Formula, Space group, Theory, Result
Ni₂LuGe₂, I4/mmm, DFT-r2SCAN, "net transport spin polarization along the majority-spin direction 0.0 %; smallest principal plasma frequency 4.53 eV; maximum directional plasma frequency ω_p,max 5.99 eV; ρ_0λ 10.7 10⁻¹⁶ Ω m²; minimum ρλ over the transport axes 8.6 10⁻¹⁶ Ω m²; product of bulk resistivity and mean free path along the least favourable axis 12.2 10⁻¹⁶ Ω m²"
GaB₂P₃O₁₂, C2, DFT-r2SCAN, volume 12 Å3/atom
Sn₂Th, Cmcm, r2SCAN+rVV10, computed VBM–CBM gap 0.0 eV
Si₂HI, P3m1, r2SCAN+rVV10, E_form 0.0 eV/atom
ThTiCl8, C2, r2SCAN+rVV10, density ρ 3.32 g/cm3; E_compound − E_competing phases 78 meV per atom; energy of cohesion 4.34 eV/atom
WMoO6, Pc, r2SCAN+rVV10, volume 13 Å3/atom
BaTi2O5, C2/m, DFT-HSE06, computed minimum direct band gap 3.91 eV
HgLiKS₂, P3m1, DFT-r2SCAN, conduction-band effective mass 0.19 m₀
TiHfBa₂O₆, Fm3̄m, DFT-r2SCAN, conduction-band effective mass 0.80 m₀
BeLa₂BaO₅, I4/mcm, DFT-PBEsol, E_form -3.1 eV/atom
CdSbSe₂I, C2/m, DFT-r2SCAN, static dielectric constant ε_0 44
Ag₂TeBr₆, C2/m, r2SCAN+rVV10, density ρ 5.17 g/cm3; E_compound − E_competing phases 5 meV per atom; energy of cohesion 2.38 eV/atom
HfBa₂Te₂Se₂, Pbam, r2SCAN+rVV10, minimum optical vibrational frequency 31 cm⁻¹; highest Γ-point phonon frequency including LO–TO splitting 210 cm⁻¹
PtNa₂H₃, Immm, DFT-PBEsol, volume 13 Å3/atom
In₂LiPS₂, P4̄m2, r2SCAN+rVV10, magnetic moment per atom 0.0 Bohr magnetons per atom
Pd₂TeCl₂, Ibam, DFT-PBE, computed VBM–CBM gap 0.2 eV
HgBaSiTe₄, I4̄, r2SCAN+rVV10, density ρ 5.86 g/cm3; E_compound − E_competing phases 17 meV per atom; energy of cohesion 3.25 eV/atom
ThB₆, Pm3̄m, DFT-r2SCAN, maximum zone-center phonon frequency without the nonanalytic correction 1328 cm⁻¹; minimum optical vibrational frequency 181 cm⁻¹; RMS phonon frequency 678 cm⁻¹
RhLi₂H₂, I4/mmm, DFT-r2SCAN, E_form -0.4 eV/atom
SrCu2GeSe4, Ama2, DFT-r2SCAN, volume 24 Å3/atom
YTe2Se, Cmcm, r2SCAN+rVV10, E_form -1.2 eV/atom
ZnPbTe₂, P3m1, r2SCAN with spin-orbit coupling, conduction-band-edge spin splitting calculated with r²SCAN 497 meV; single-axis spin fraction at the valence band edge in r²SCAN 50 %; valence-band-edge spin splitting calculated with r²SCAN 226 meV; VBM k-linear spin-splitting strength (r2SCAN+SOC) 2.02 eV Å; valley splitting Δ_v of the valence band edge at the r²SCAN level 0.000 meV
MgNH, P3m1, DFT-r2SCAN, computed VBM–CBM gap 2.9 eV
Ac2ZnO4, P4/nmm, DFT-HSE06, computed minimum direct band gap 4.28 eV